Calculated properties

ordered InP0.5As0.5 in P3m1, #156 | MACE-MPA-0 (machine-learned potential) | formation energy per atom -0.24 eV atom⁻¹
Pb3 Se1 Sn1 Te3 in R3m, #160 | r2SCAN0 | calculated bandgap energy 1.45 eV
cadmium tin phosphide chalcopyrite | HISS | V/N 25.0 Å3/atom
Ba3 Ge1 O2 S3 in Cmm2, #35 | r2SCAN+D3(BJ) (remark: doubtful: it includes the strain energy of another functional's geometry) | excess enthalpy over a mechanical mixture of P-43m Ba3GeO5 and P-43m Ba3GeS5 3.937 meV/atom